| crystal | system | theory | remark | result |
|---|---|---|---|---|
| breakdown of CH3C(C)(O)O already adsorbed on iridium (100) into CH3C(O)O* and adsorbed C | - | harmonic transition-state theory on r2SCAN+rVV10//rev-vdW-DF2 | the same calculation in rev-vdW-DF2 missed its lab check on barriers | log10 of the forward rate constant in s⁻¹ (200 °C) 9.6; log10 of the forward rate constant in s⁻¹ (300 °C) 10.3; log10 of the forward rate constant in s⁻¹ (400 °C) 10.8; log10 of the backward rate constant in s⁻¹ (300 °C, per site at unit coverages) -5.4 |
| Si3H8(ads) → SiH3SiH2(ads) + SiH3(ads) on Si-terminated WSi2(112) (tetragonal phase) precovered with 9.6×10¹⁴ CO per cm² | surface cell area 1.24 nm² | harmonic transition-state theory on RPBE//rev-vdW-DF2 | the surface itself rearranges; the layer rearranges into a lower form than its reference; the layer has a lower arrangement that the search missed; counts from the reactant's rearranged layer; the search may have missed a lower arrangement of the layer; may include a further rebuilding of the surface; the layer is metastable; a lower path may have been missed; no saddle, and the path may rise further; the reactant is unbound in this method, so this means little | log10 of the forward rate constant in s⁻¹ (200 °C) -18.3; log10 of the forward rate constant in s⁻¹ (300 °C) -12.7; log10 of the forward rate constant in s⁻¹ (400 °C) -8.7 |
| reaction MoCl4* + Si* → MoCl3* + SiCl* on Si-terminated Mo3Si(110) precovered with 8.9 Si per nm² | surface cell area 1.35 nm² | harmonic transition-state theory on optB88-vdW//rev-vdW-DF2 | the same calculation in rev-vdW-DF2 missed its lab check on clean surfaces' barriers; may be too fast, as any rise to the separated fragments isn't counted | log10 of the forward rate constant in s⁻¹ (200 °C, per site at unit coverages) 7.3; log10 of the forward rate constant in s⁻¹ (300 °C, per site at unit coverages) 8.3; log10 of the forward rate constant in s⁻¹ (400 °C, per site at unit coverages) 9.0 |
| reaction Ru(cymene)(tmm)* → Ru(tmm)* + cymene* on Ru(0001) precovered with 7.5 O per nm² | 1.59 nm² cell, cymene: p-cymene, tmm: trimethylenemethane | harmonic transition-state theory on r2SCAN+rVV10//rev-vdW-DF2 | the same calculation in rev-vdW-DF2 missed its lab check on clean surfaces' barriers; the path may rise further; only an estimate, as no saddle converged; may be too fast, as any rise to the separated fragments isn't counted | log10 of the forward rate constant in s⁻¹ (200 °C) -3.8; log10 of the forward rate constant in s⁻¹ (300 °C) -1.0; log10 of the forward rate constant in s⁻¹ (400 °C) 1.0 |